1. Ga₅Co₃Mg₂ (space group C2/c): r2SCAN electric field gradient (EFG) Vzz at magnesium nuclei 1.69 ×10²¹ V/m², ηQ(Mg) 0.29, abs(CQ) for Mg 8.13 MHz, highest Mg NQR frequency 2.40 MHz
2. Nb₃CrBa₄O₁₂ (space group Im3̄m): r2SCAN+U electric field gradient (EFG) Vzz at barium nuclei -2.95 ×10²¹ V/m², ηQ(Ba) 0.00, abs(CQ) for Ba 16.8 MHz, highest Ba NQR frequency 8.42 MHz, electric field gradient (EFG) Vzz at chromium nuclei 0.00 ×10²¹ V/m², electric field gradient (EFG) Vzz at niobium nuclei -0.14 ×10²¹ V/m²
3. Zr3Ru2In (space group P4/mmm): r2SCAN electric field gradient (EFG) Vzz at ruthenium nuclei 3.50 ×10²¹ V/m², ηQ(Ru) 0.00, abs(CQ) for Ru 39.0 MHz, highest Ru NQR frequency 11.7 MHz, electric field gradient (EFG) Vzz at indium nuclei -5.67 ×10²¹ V/m², ηQ(In) 0.00
4. CoLiRbO₃ (space group Cmcm): r2SCAN+U electric field gradient (EFG) Vzz at rubidium nuclei 8.78 ×10²¹ V/m², ηQ(Rb) 0.05, abs(CQ) for Rb 28.3 MHz, highest Rb NQR frequency 14.2 MHz, electric field gradient (EFG) Vzz at lithium nuclei -0.048 ×10²¹ V/m², ηQ(Li) 0.69
5. Pd₈La₂As (space group Amm2): r2SCAN electric field gradient (EFG) Vzz at lanthanum nuclei 4.29 ×10²¹ V/m², ηQ(La) 0.69, abs(CQ) for La 21.4 MHz, highest La NQR frequency 4.35 MHz, electric field gradient (EFG) Vzz at arsenic nuclei 4.19 ×10²¹ V/m², ηQ(As) 0.21
6. Sn₂PdIrSr (space group P4/nmm): r2SCAN electric field gradient (EFG) Vzz at strontium nuclei 1.76 ×10²¹ V/m², ηQ(Sr) 0.00, abs(CQ) for Sr 12.9 MHz, highest Sr NQR frequency 2.16 MHz, electric field gradient (EFG) Vzz at palladium nuclei 7.94 ×10²¹ V/m², ηQ(Pd) 0.00
7. Zn₄Sr (space group Cmcm): r2SCAN electric field gradient (EFG) Vzz at strontium nuclei 0.95 ×10²¹ V/m², ηQ(Sr) 0.90, abs(CQ) for Sr 7.04 MHz, highest Sr NQR frequency 1.09 MHz
8. Rh₅VTi₆ (space group Immm): r2SCAN electric field gradient (EFG) Vzz at vanadium nuclei 0.22 ×10²¹ V/m², ηQ(V) 0.39, abs(CQ) for V 0.274 MHz, highest V NQR frequency 0.058 MHz
9. Pu₂AgTl₃Se₆ (space group C2/m): r2SCAN+rVV10 electric field gradient (EFG) Vzz at silver nuclei 1.95 ×10²¹ V/m², ηQ(Ag) 0.71
10. Pt₃RhV₂ (space group Pmm2): r2SCAN electric field gradient (EFG) Vzz at rhodium nuclei -5.30 ×10²¹ V/m², ηQ(Rh) 0.73
11. Au₂Sc₂Ca (space group P4/mbm): r2SCAN electric field gradient (EFG) Vzz at calcium nuclei 6.16 ×10²¹ V/m², ηQ(Ca) 0.00, abs(CQ) for Ca 6.08 MHz, highest Ca NQR frequency 1.30 MHz, electric field gradient (EFG) Vzz at scandium nuclei 2.49 ×10²¹ V/m², ηQ(Sc) 0.11
12. ZnK₃F₆ (space group P2₁/c): r2SCAN electric field gradient (EFG) Vzz at zinc nuclei 9.65 ×10²¹ V/m², ηQ(Zn) 0.29, abs(CQ) for Zn 28.5 MHz, highest Zn NQR frequency 8.40 MHz